{"formula": "rhombohedral dysprosium oxyfluoride", "xc": "r2SCAN meta-GGA", "single-crystal elastic constant C11 [GPa]": 256, "single-crystal elastic constant C12 [GPa]": 111, "single-crystal elastic constant C13 [GPa]": 107, "single-crystal elastic constant C33 [GPa]": 228, "single-crystal elastic constant C44 [GPa]": 86.0, "single-crystal elastic constant C14 [GPa]": 25.3}